Simulation summary

r2SCAN gives IrBiSr2O6 (R-3) a maximum on-site magnetic moment of 0.81 μ_B, a magnetisation μ_0M of 0.00 T and an E(lowest non-FM order) − E(FM) of -20 meV per magnetic atom.
HSE06 gives CrAlFeO4 (Imma) a maximum on-site magnetic moment of 3.31 μ_B, a magnetisation μ_0M of 0.17 T and an E(lowest non-FM order) − E(FM) of -34 meV per magnetic atom.
r2SCAN+rVV10 predicts that Mn(C4H4N8)(OH)2·4H2O (P-1) has a maximum on-site magnetic moment of 3.25 μ_B and a magnetisation μ_0M of 0.12 T.
r2SCAN+U predicts that VBa2O4 (P2_1/c) (remark: the magnetic order is undecided) has a maximum on-site magnetic moment of 0.69 μ_B, a magnetisation μ_0M of 0.00 T and an E(lowest non-FM order) − E(FM) of -0.2 meV per magnetic atom.
r2SCAN gives ordered TiIn0.8Ga0.2 (P4/mmm) a maximum on-site magnetic moment of 0.91 μ_B, a magnetisation μ_0M of 0.00 T, a magnitude of the spin polarisation P at the Fermi energy of 0.00 % and an E(lowest non-FM order) − E(FM) of -7 meV per magnetic atom.
r2SCAN gives Ga6Fe6Hf (Immm) a maximum on-site magnetic moment of 2.53 μ_B, a magnetisation μ_0M of 0.899 T, a magnitude of the spin polarisation P at the Fermi energy of 42 % and an E(lowest non-FM order) − E(FM) of 28 meV per magnetic atom.
r2SCANh gives VCs2F5 (P4/mmm) a maximum on-site magnetic moment of 1.52 μ_B, a magnetisation μ_0M of 0.00 T and an E(lowest non-FM order) − E(FM) of -10 meV per magnetic atom.
r2SCAN gives ZnPtTi6 (Pm-3) a maximum on-site magnetic moment of 0.36 μ_B, a magnetisation μ_0M of 0.00 T, a magnitude of the spin polarisation P at the Fermi energy of 0.00 % and an E(lowest non-FM order) − E(FM) of -5 meV per magnetic atom.